Calculations on AlN, layered hexagonal, buckling suppressed by constraint, cation-site dopants Ca (8.33%) and Ti (8.33%) (clamped to the wurtzite phase's (0001) plane at -1% biaxial strain, one quasi-random Al40Ca4Ti4N48 cell) with r²SCAN (remark: not checked against measurements) yield an energy above the wurtzite film of 447.5 meV per formula unit. With r2SCAN+rVV10, we obtain for held-flat layered hexagonal Al0.75Sc0.25N with 6.25% O substituting on the anion sublattice and 2.08% charge-compensating vacancies on the cation sublattice (clamped to the wurtzite phase's (0001) plane at +3% biaxial strain, one quasi-random Al35Sc12N45O3 cell) (remark: not checked against measurements) an energy above the wurtzite film of 108.7 meV per formula unit. Calculations on indium-doped GaN, hexagonal BN-like polymorph with planarity enforced, 16.7% cation-site doping (clamped to the wurtzite phase's (0001) plane at +1% biaxial strain, one quasi-random Ga40In8N48 cell) with LDA (remark: not checked against measurements) yield an energy above the wurtzite film of 505.5 meV per formula unit.